optB88-vdW gives a neutral Sc vacancy in Sc2PdCu (Fm-3m) (32-atom cell) a density of states within about 0.4 eV of the Fermi level of 0.762 states/eV per atom.
AM05 gives a neutral Ir vacancy (site 2 of 2) in Ti2Ir2CoCuAl2 (P-4m2) (32-atom cell) a density of states within about 0.4 eV of the Fermi level of 0.624 states/eV per atom, a spin polarisation near the Fermi level of 10.87 %, a net spin moment of the cell of 4.295 μB and a largest spin moment on one atom of 1.103 μB.